| Crystal | System | Theory | Remark | Orders of magnitude by which uptake on W(110) is faster than on SnO<sub>2</sub> at 150 °C | Orders of magnitude by which uptake on W(110) is faster than on SnO<sub>2</sub> at 250 °C | Orders of magnitude by which uptake on W(110) is faster than on SnO<sub>2</sub> at 350 °C |
|---|---|---|---|---|---|---|
| bare W(110) versus hydroxylated rutile SnO2(110), with 4.7 terminal OH and 4.7 bridging OH per nm² | initial uptake of tetrakis(dimethylamido)hafnium with no inhibitor, 10 Pa precursor partial pressure | transition-state theory on rev-vdW-DF2//r²SCAN+rVV10 (no better than guessing on published processes) | this method missed its lab check on sticking probabilities; first steps on ideal surfaces, not a film's selectivity; this approach missed its lab check on selectivity; uptake on SnO2 may be too high; uptake on W(110) may be too high | 0.0 | 0.0 | 0.0 |